DFT results

Compound, Space group, Method, Remark, Result
cubic GaPt2Li, "Fm-3m, No. 225", DFT-PBE, -, volume 13.9 Å³/atom
Tl primary knock-on atom in GaP, -, VASP (LDA), -, critical electron energy for knock-on displacement 757 keV; EFP 6.39 eV; energy barrier for return 0.117 eV; relaxation volume of the pair -2.28 Å³
20-micron layer of the 4H polytype of carbon with 4 × 10¹⁵ dopant atoms per cm³, -, Quantum ESPRESSO (PBE), an upper limit, tunneling current density at breakdown (log10) -20 A/cm²
monoclinic NaOH (001), "P2_1, No. 4", r²SCAN+rVV10, -, ionization potential 4.24 eV
hexagonal HgNiPrH2, "P6_3/mmc, No. 194", DFT-r2SCAN, -, ΔEf -0.44 eV atom⁻¹
ZrCu2Si2, I4/mmm, DFT-r2SCAN, -, calculated density 6.40 g/cm3; decomposition energy (negative if stable) -24 meV atom⁻¹; cohesive energy of the solid 5.06 eV atom⁻¹; electronic density of states at the Fermi level N(EF) 0.20 per eV per atom
copper containing trace antimony at 200 °C, -, our DFT code (LDA), -, solute relaxation volume Ω_rel 11.0 Å³; attempt frequency 3.57 THz; activation energy for solute diffusion 1.66 eV; log base 10 of the solute diffusivity in square centimeters per second -19.73
orthorhombic InPbBr3, "Cmcm, No. 63", r²SCAN+rVV10, -, magnetization M 0.00 μB per atom